First-principles data

compound, space group, case, theory, result
Cl2Se2Zr, -, "F_Cl center in a sheet, 8.33% F doping", HISS, calculated widest gap near the Fermi level 2.713 eV; calculated gap between filled and empty levels 2.713 eV
AgCu4, C2/m, -, hybrid DFT (HSE06), density of states within about 0.4 eV of the Fermi level 0.210 states/eV per atom
Ti5Ta, P2/m, -, vdW-DF2, density of states within about 0.4 eV of the Fermi level 1.726 states/eV per atom
Ge2Bi2S5, P-3m1, "sheet, 2 layers", DFT (LDA), electron affinity 5.36 eV